First-principles data

| Formula | System | Theory | Remark | Result |
|---|---|---|---|---|
| SiClI3 adsorbed on Si-terminated hexagonal MoSi2(10-11) | - | detailed balance with unit sticking on rev-vdW-DF2 | this method missed its lab check on binding energies | log10 of the desorption rate constant in s⁻¹ (200 °C) 10.4; log10 of the desorption rate constant in s⁻¹ (300 °C) 11.6; log10 of the desorption rate constant in s⁻¹ (400 °C) 12.3 |
| amorphous oxide with a metal composition of In:Ga:Zn = 1:3:6 | O atom (bonded to 1 In, 1 Ga and 1 Zn at 1.82 to 2.16 Å), defect-free, melt-quenched sample 1 | LAK on r2SCAN geometries | such values missed their lab check; a learned potential made the glass | quadrupole coupling C_Q of ¹⁷O 4.00 MHz |